A defect pair of P at the Si position and C at the N position in beta-Si3N4 (P6_3/m) (charge -1, spin 1/2, on the N site with 3 Si at a mean 1.74 Å, about Cs symmetry, nucleus: P with 1 C at 1.71 Å and 3 N at 1.73 to 1.82 Å, part of the defect and with the most spin) was studied in DD-PBE0 on HSE06 geometries (remark: this charge is never the stable one), where its Voronoi spin population of the atom equals 0.401 electrons.

Within DFT (r2SCAN), an O atom (bonded to 4 Zn at 1.90 to 2.07 Å) in a-InGaZnO (In:Ga:Zn = 1:1:4) (quenched structure 2, no defects) (remark: such values missed their lab check; a learned potential made the glass) is found to have a ¹⁷O quadrupolar coupling constant C_Q of -1.69 MHz and a quadrupolar asymmetry parameter ηQ of 0.79.

Within rev-vdW-DF2, dissociation of adsorbed cyclo[CH2CH2CH2CH2CH2] into cyclo[CH2CH2CH2CH2CH]* and H* on Al/Ni-terminated NiAl(110) is found to have a stretched C-H bond length in the TS geometry (bond breaking) of 1.74 Å, a magnitude of the imaginary frequency at the transition state in the rigid-slab approximation of 889 1/cm, a net adsorbate charge at the transition state from Bader analysis of -0.27 e and a zero-point energy contribution to the forward activation barrier of -0.17 eV.

Within r2SCAN+rVV10, polar orthorhombic (Pca21) Hf0.5Zr0.5O2 with Dy on 12.5% of the cation sites and compensating vacancies on 3.12% of the O sites (stress-free, one quasi-random Hf14Zr14Dy4O62 cell, single domain, axis 1 the long one and 3 along the polarization as counted from fluorite) is found to have a frozen-ion elastic constant C33 of 422 GPa.

the surface reaction cyclo[C(CH2CH3)CH2CH2CH2CH2]* → cyclo[C(CH2CH3)CH2CH2CH2CH]* + H* over the Si-terminated (111) plane of NiSi2 was studied in r2SCAN+rVV10//rev-vdW-DF2 (remark: not checked against measurements), where its ΔE_rxn (species adsorbed separately) equals 0.29 eV.

An O atom (neighbours Ga at 1.86 Å (which has 5 O), In at 2.10 Å (5 O), In at 2.10 Å (5 O); 2.57 Å from the defect) at an O vacancy (charge 0; the missing O was bonded to 3 In and 1 Zn; nearest metals In at 1.4 Å, In at 2.0 Å, In at 2.7 Å, Zn at 2.7 Å and Ga at 3.1 Å) in a-InGaZnO4 (cooling rate 3 K/ps) was studied in LAK on r2SCAN geometries (remark: such values missed their lab check; a learned potential made the glass; it may ionize in a larger cell), where its ¹⁷O quadrupolar coupling constant C_Q equals 5.23 MHz and its quadrupolar asymmetry parameter ηQ equals 0.23.

Within ωB97X-D3(BJ), gaseous CI2⁻ (doublet, anion of: diiodomethylene) is found to have a harmonic normal-mode frequency no. 1 of 3 counted from the lowest of 109 1/cm, a harmonic normal-mode frequency no. 2 of 3 counted from the lowest of 439 1/cm and a harmonic normal-mode frequency no. 3 of 3 counted from the lowest of 450 1/cm.

Within DFT (r2SCAN), polar orthorhombic (Pca21) Hf0.5Zr0.5O2 with Ge on 6.25% of the cation sites (coherent with the (001) plane of the polar phase at -1% biaxial strain, in its own most stable orientation, one SQS supercell (Hf15Zr15Ge2O64)) (remark: not checked against measurements) is found to have an energy referenced to the polar Pca21 film of 0.0 meV per formula unit.

Within ωB97M-V//ωB97X-D3(BJ), gaseous SeMe(CF3) (name: methyl(trifluoromethyl)selenium) is found to have a contribution of selenium 4p atomic orbitals to the molecular orbital holding the excess electron in the dissociated anion of 93 % and an RMS orbital radius r_rms of the additional electron in the fragmented negative ion of 1.5 Å.

O_i point defect near the interface of a-HfO2 on a-InGaZn4O7 (1.9 Å into the amorphous HfO2 from interface 1, bonded to 2 Hf + 1 O at charge +2, bonded to 4 Hf at charge -2, Fermi level at the VBM of amorphous InGaZn4O7, against O2 molecules) was studied in hybrid DFT (HSE06) (remark: one site in one model; not checked against measurements), where its defect formation energy E_f for q = +1 equals -0.32 eV, its defect formation energy E_f for q = 0 equals 0.82 eV, its defect formation energy E_f for q = -1 equals 2.94 eV and its defect formation energy E_f for q = -2 equals 4.34 eV.

the gas-phase reaction SiMe3(OMe) → SiHMe3 + HCHO was studied in transition-state theory on ωB97M(2)//PBE0-D3(BJ) (remark: not checked against measurements), where its log10 k∞ (s⁻¹) at 200 °C equals -22.5, its log10 k∞ (s⁻¹) at 300 °C equals -16.4 and its log10 k∞ (s⁻¹) at 400 °C equals -12.0.

RuCp2 adsorbed on amorphous Si2N2O with 1.7 NH2, 3.4 OH and 3.4 NH per nm² (undissociated, 0.85 molecules/nm²) was studied in HSE06-D3//r2SCAN+rVV10 (remark: not checked against measurements; one small patch, and a learned potential made the glass; the surface is metastable, as it has a lower form), where its ΔE_ads (negative means binding) equals -0.83 eV.

Within scalar-relativistic CCSD(T), a neutral Ar atom interacting with a neutral Ca atom in vacuum (lowest state found, head-on (180° c.m. scattering), c.m. energies) (remark: not checked against measurements) is found to have a distance of closest approach at 1 eV of 2.389 Å, a distance of closest approach at 3 eV of 2.033 Å, a distance of closest approach at 10 eV of 1.682 Å, a distance of closest approach at 30 eV of 1.351 Å, a distance of closest approach at 100 eV of 0.985 Å and a distance of closest approach at 300 eV of 0.725 Å.

Within LAK + a wind-force scattering model, the exchange of a host Al atom with a neighboring Al vacancy in Al3Ir (P6_3/mmc) (diffusion step of 2.64 Å between crystallographically equivalent Al sites, Wyckoff position 4f, displacement 0, 0, 0.34 in lattice coordinates) (remark: the same calculation in r2SCAN missed its lab check; the lattice has imaginary phonons in one or more functionals; the scattering model may not suit this case; its sign is often wrong in transition metals) is found to have an electromigration wind-force coefficient K, Z*_wind × ρ, with j parallel to the jump vector (negative = force in the direction of electron flow) of -313 μΩ cm.

Within hybrid DFT (HSE06), Ga on Si's site next to Ga on Si's site in diamond cubic Si (Fd-3m) (charge -1, spin 1/2, about D3d symmetry, nucleus: Si with 3 Si at 2.34 to 2.36 Å and 1 Ga at 2.38 Å, 2.38 Å from the atom with the most spin, mean of 6 alike) (remark: the isotropic part lacks core polarization) is found to have a ²⁹Si isotropic hyperfine coupling constant of -5.52 MHz and an axial component b of the ²⁹Si hyperfine tensor (A∥ = a + 2b) of -2.84 MHz.

Within ωB97M-V//ωB97X-D3(BJ), gaseous MoO2(OEt)⁻ (singlet, anion of: ethoxodioxomolybdenum) is found to have a ΔE_elec(triplet − singlet) of 0.28 eV.

Within LC-ωPBE-D3(BJ)/SMD//B3LYP-D4, the aqueous cleavage of the Ti-N bond of Ti(OH)3-NH2 (a cluster model of the oxidised surface of a nitride of Ti) by H2O2 (keeping its O-O bond) (3 further explicit waters, etchant at 1 mol/L, a path on which the metal first binds the new group) (remark: this method missed its lab check; includes the metal's uptake of water; the metal may hold too few waters) is found to have a Gibbs energy ΔG at 25 °C of the third intermediate referenced to the separated reactants (uncleaved bond, new ligand other than water at the metal centre) of -48.3 kJ mol⁻¹, a free energy of the Ti–N bond-breaking transition state TS4 relative to the isolated reactants at 25 °C of 4.9 kJ mol⁻¹ and a ΔG of the product complex vs. separated reactants (25 °C) of -39.4 kJ mol⁻¹.

Within r2SCAN+rVV10, a 4-atom Ag cluster on Ag(111) (lowest heaped or upright form) is found to have a minimum Ag–Ag distance within the cluster of 2.72 Å, a d_min to surface Ag of 2.76 Å, a cluster net charge from Bader analysis of 0.05 e, a total Hirshfeld spin moment of the cluster of 0.0 μ_B and an adhesion energy from a single-point free-cluster reference at the supported geometry (positive if bound) of 5.82 eV.

Within ωB97X-D3(BJ), gaseous TiCl4(NCMe)⁺ (doublet, cation of: (acetonitrile)tetrachlorotitanium) is found to have a ZPVE of 1.452 eV.

outward C diffusion at Al-terminated θ-CuAl2(001) (1.4 C/nm², most stable site at 2.15–4.3 Å depth → most stable site at depth ≤ 2.15 Å) was studied in r2SCAN+rVV10 on rescaled rev-vdW-DF2 geometries (remark: not checked against measurements), where its effective barrier for the overall process, ZPE not included equals 0.67 eV.

nitrogen substituting for oxygen in amorphous indium gallium zinc oxide (In:Ga:Zn = 3:1:2) (in place of an O atom that had two Zn neighbors at 1.93 and 1.94 Å and one In neighbor at 2.05 Å) was studied in hybrid DFT (HSE06) (remark: a learned potential made the glass; not checked against measurements, and a related check on crystals missed; one site in one model), where its reaction energy Er for occupying the vacant O site from ½N2 (charge state going from 0 to -1, electron chemical potential at the CBM, negative if downhill) equals 1.01 eV and its reaction energy Er for occupying the vacant O site from ½N2 (charge state going from +2 to -1, electron chemical potential at the CBM, negative if downhill) equals 0.80 eV.

Within HSE06 on r2SCAN geometries, an O atom (bonded to 1 Ga and 2 Zn at 1.82 to 1.94 Å) in a-InGaZnO (In:Ga:Zn = 2:2:1) (quenched structure 7, no defects) (remark: such values missed their lab check; a learned potential made the glass) is found to have a ¹⁷O quadrupolar coupling constant C_Q of 4.81 MHz.

Tetrakis(dimethylamido)molybdenum adsorbed on a full inhibitor layer of butanethiol (bound by BuSH → C4H9S* + ½ H2; 5.6 per nm²) on clean (100) surface of TiN (lateral cell area: 1.78 nm²) was studied in optB88-vdW//r2SCAN+rVV10 (remark: not checked against measurements; the reference layer relaxed to a lower form), where its molecular adsorption energy, E(surface + molecule) − E(surface) − E(molecule) equals -0.81 eV.

the gas-phase reaction Zr(OMe)4(NH2Me) → Zr(OMe)4 + MeNH2 was studied in CCSD(T)//PBE0-D3(BJ) (remark: not checked against measurements), where its bond-breaking enthalpy at 298 K equals 66.3 kJ mol⁻¹.

Within HSE06 (relaxed in HSE06), F_i defect in amorphous In-Ga-Zn oxide, cation ratio In:Ga:Zn = 3:1:1 (fluoride site in the -1 state, F bound to 3 In (2.23, 2.35, 2.52 Å), EF at the CB edge, vs. ½F2) (remark: a learned potential made the glass; not checked against measurements; one site in one model) is found to have an E^f (q = -1) of -2.99 eV.

Vacancy-mediated Al diffusion in TiB2 (P6/mmm) (Ti-site substitutional–vacancy pair, vacancy also on the Ti site) was studied in optB86b-vdW on r2SCAN geometries (remark: not checked against measurements; may not be converged with the cell's size), where its impurity–vacancy binding energy (positive if attractive) equals 0.08 eV.

Within DFT (PBEsol), epitaxial Ir strained to the in-plane lattice of Ru(0001) (remark: the same calculation in r2SCAN+rVV10 missed its lab check on wetting) is found to have a per-atom energy of deposited monolayer 1 relative to the unstrained bulk metal (negative if the film wets the substrate) of -0.29 eV, a per-atom energy of added monolayer 2 with the unstrained bulk metal as zero of 0.09 eV, a per-atom energy of added monolayer 3 with the unstrained bulk metal as zero of 0.03 eV, a formation energy of the first monolayer per unit area, from the bulk metal and the bare substrate of -0.75 J/m^2, an average energy per atom to desorb the whole first monolayer as free atoms of 8.67 eV and an energy per atom to bury the first monolayer beneath the top substrate layer of 0.32 eV.

Within DFT (PBEsol), the Si adatom on the Mn5Si3-type Ti5Si3(0001) surface with mixed Si/Ti termination (most stable termination, unreconstructed) (remark: the same calculation in r2SCAN missed its lab check on pure metals' adatoms; uses lower magnetic states in which it wasn't relaxed) is found to have a migration energy barrier of 1.74 eV, a diffusion activation energy Q = E_f + Em, stoichiometric crystal at 300 °C of 2.91 eV and a migration barrier counted from the lowest metastable state on its path of 1.18 eV.

a freestanding Hf0.5Zr0.5O2 membrane with (001) faces and 6 cation layers, derived from the tetragonal P42/nmc polymorph (hkl for a 3.6 × 3.6 × 5.2 Å cell, Hf/Zr planes alternating, 2 × (O → 2 F) per face per 26 Å²) was studied in HSE06 on r2SCAN+rVV10 geometries (remark: not checked against measurements; the film left that phase as it relaxed, and what it became depends on the search), where its surface excess energy per unit area, averaged over the top and bottom surfaces and referenced to the crystal and free HF and H2O at 0 K equals -1.231 J/m^2, its energy with respect to the bulk monoclinic (P21/c) phase and isolated HF and H2O molecules at 0 K equals -203.9 meV per cation, its E(products) − E(reactants) per O replaced by 2 F when the clean slab reacts with HF and liberates H2O equals -2.023 eV and its size of the vacuum-level shift from one face to the other equals 0.01 eV.

Within DFT (PBEsol), a (001) superlattice of rutile TiO2 and GeO2 (5 and 1 cation planes in turn, stress-free, space group C2/m, the ideal rutile cell's axes a ≤ b) (remark: the same calculation in r2SCAN+rVV10 missed its lab check; undoped rutile TiO2 comes out much too soft) is found to have a soft-mode frequency along the a axis of 64 1/cm, a soft-mode frequency along the b axis of 64 1/cm, a frequency of the c-polarised soft phonon of 90 1/cm, a Δε_soft/ε_ion along a of 0.36, a soft-mode share of the b-axis lattice permittivity of 0.36 and a c-axis soft-mode contribution normalized to the c-axis ionic dielectric constant of 0.71.

An O atom (bonded to 3 In; 3.34 Å from the defect) at an O vacancy holding one H (charge +1; as H on metal; the missing O was bonded to 4 In; nearest metals In at 2.0 Å, In at 2.3 Å, In at 2.6 Å, In at 2.7 Å and Ga at 3.4 Å) in a-InGaZnO (In:Ga:Zn = 10:1:1) was studied in DFT (r2SCAN) (remark: not checked against measurements; a learned potential made the glass; without the cell's charged background, about 0.2 eV higher per unit of positive charge; with the core hole its sign may differ), where its O 1s binding energy shift without final-state effects, relative to the O average in the defect-free film equals 0.24 eV and its initial-state oxygen 1s core-electron binding energy minus that of the same atom without the defect equals 0.11 eV.

An O atom (bonded to C) of intact adsorbed CO on adsorbate-free CoSi2(111) cut to expose an intact Si-Co-Si sandwich layer (adsorbed at an areal density of 0.91/nm²) was studied in r2SCAN ΔSCF on r2SCAN+rVV10 geometries (remark: not checked against measurements), where its O 1s binding energy plus the adsorbate-free surface's work function minus the 1s binding energy of O bonded to C in gaseous CO equals -5.42 eV, its O 1s CLS in the initial-state approximation, relative to O bonded to C in gas-phase CO, after addition of the adsorbate-free slab's work function equals -0.48 eV and its O 1s core-level shift minus its initial-state part, both relative to O bonded to C in gas-phase CO and with the adsorbate-free surface work function added equals -4.94 eV.